First-principles data

| formula | system | theory | remark | log10 of the ratio of the uptake rate on W(110) to that on SiOCH at 250 °C | log10 of the ratio of the uptake rate on W(110) to that on SiOCH at 350 °C |
|---|---|---|---|---|---|
| uncovered W(110) compared with a SiOCH surrogate, methylated amorphous SiO2 carrying 2.8 Si-bound CH3 and 1.4 OH per nm² | initial uptake of bis(ethylcyclopentadienyl)ruthenium after the inhibitor butanal (100 Pa; a layer with a one-molecule gap in each cell wherever it stays), 10 Pa precursor partial pressure | transition-state theory on optB88-vdW//r2SCAN+rVV10 (no better than guessing on published processes) | r2SCAN+rVV10 missed its lab check on sticking probabilities; first steps on ideal surfaces, not a film's selectivity; one patch of a glass that a learned potential made; the slab may have a lower form; this approach missed its lab check on selectivity; uptake on SiOCH may be too high; uptake on W(110) may be too high | 13.4 | 10.4 |